α-cristobalite SiO2(101) with 4.9 single silanols per nm², reaction Zn-O-H* + AlMe3 → Zn-O-AlMe2* + CH4 (next cycle's ligand exchange; following O-H* + ZnMe2 → O-ZnMe* + CH4 and then O-ZnMe* + H2O → O-Zn(OH)* + CH4; the grafted Zn is bonded to one O and one OH of the surface), 1.63 nm² cell / HSE06-D3(BJ)//r2SCAN+rVV10 with a CCSD(T) cluster correction (remark: not checked against measurements) / E$_{ads}$ before reaction (negative = bound): -1.96 eV / ΔE$_{rxn}$ (separated reactants → separated products): -2.20 eV / reaction energy ΔE from non-interacting reactants to adsorbed products, desorption not included: -2.10 eV